DFT results

[r²SCAN] Ga4AlSb5 in I-4, neutral Sb vacancy (next to 4 Ga), 30-atom cell, from the pure elements (remark: doubtful): defect formation enthalpy ΔHf = 3.51 eV
[GGA-PBEsol] trigonal RhRb2F6 in P-3m1, No. 164, neutral Li at an interstitial site, 27-atom cell, from the pure elements: defect formation enthalpy ΔHf = -3.83 eV
[r²SCAN] tetragonal RuYSi in P4/nmm, No. 129, neutral native Ru interstitial, 24-atom cell, from the pure elements: defect formation enthalpy ΔHf = 1.35 eV
[r²SCAN] monoclinic LaSr2SbO6 in P2_1/c, No. 14, neutral Sr-site vacancy, 40-atom cell, from the pure elements: defect formation enthalpy ΔHf = 9.11 eV
[MACE-MPA-0 (machine-learned potential)] hexagonal Rh6ZrGe4 in P-6m2, No. 187, neutral Ge-site vacancy (9-fold site), 33-atom cell, from the pure elements: defect formation enthalpy ΔHf = 3.08 eV
[r2SCAN+rVV10] Pt4Si in P4/nmm, neutral Pt vacancy (12-fold site), 40-atom cell, Si-rich: defect formation enthalpy ΔHf = 0.75 eV
[PBEsol+D3] orthorhombic ordered Ga0.5Al0.5As0.75Sb0.25 in Cmm2, No. 35, neutral As-site vacancy (site 2 of 2), 32-atom cell, from the pure elements (remark: doubtful: it includes the strain energy of another functional's geometry): defect formation enthalpy ΔHf = 3.15 eV
[GGA-PBEsol] trigonal ZnCd5Se5Te in P3, No. 143, neutral Te on the Cd site (site 3 of 3), 36-atom cell, from the pure elements: defect formation enthalpy ΔHf = 2.63 eV